Calculated properties

1. oxygen interstitial (O_i) in amorphous Ga2O3, averaged across sites: HSE06 + transition-state theory with r2SCAN prefactors (remark: a learned potential made the glass; not checked against measurements; it may sooner change its charge at most sites; a lower hop is often missed) log10 of the lowest-barrier hop rate per second, charge 0, O-O bond passing to another pair of O, at 100 °C -6.6, log10 of the lowest-barrier hop rate per second, charge 0, O-O bond passing to another pair of O, at 250 °C -0.9, log10 of the lowest-barrier hop rate per second, charge 0, O-O bond passing to another pair of O, at 400 °C 2.2